transition-state theory on ωB97M-V//r2SCAN+rVV10 with a CCSD(T) cluster correction run on α-cristobalite SiO2(101) with a single-silanol density of 4.9 × 10^14 cm⁻², etch step (*O)3Si(OH) + HF(g) + HF(g) → (*O)3SiF + HF(g) + H2O(g) (HF replacing OH, with a second HF as the proton's relay), 1.63 nm² supercell (remark: r2SCAN+rVV10 missed its lab check on barriers) finished: log10 of the rate constant of crossing the barrier in s⁻¹ (from the adsorbed state, 25 °C) = -7.3, log10 of the rate constant of crossing the barrier in s⁻¹ (from the adsorbed state, 250 °C) = 0.8, log10 of the rate constant of crossing the barrier in s⁻¹ (from the adsorbed state, 600 °C) = 5.1